crystal & case & theory & remark & Br 3d5/2 core-level binding energy relative to E$_{F}$ (calibrated against one experimental peak) [eV] \\
\hline
pristine NiSi(010) in the Pnma setting with b as the smallest lattice parameter & Br atom (bonded to Si of the surface) of reacted HBr (split into Br (on Si) and H (on Si)), 0.89 nm⁻² coverage & PBEsol ΔSCF on r2SCAN+rVV10 geometries & its lab check passed, but had no case like this; the thin slab distorts; the surface is metastable, as it has a lower form; other products may be lower & 68.84 \\
Ir(111), with a quarter layer of O in fcc hollows (2×2) & Br atom (bonded to H, and to Ir of the surface; donating an H bond to O) of intact adsorbed HBr, coverage 0.98 per nm² & PBEsol ΔSCF on r2SCAN+rVV10 geometries & at best metastable, as a reacted form is lower & 70.20 \\